First-principles data

SnZnSi2O7 (C2) was studied in r2SCAN, where its mean electron mass equals 0.40 m_e.
intermetallic AgCu2Al (R-3m) (at 4 GPa) was studied in EAM (force field), where its volume equals 14 Å³/atom.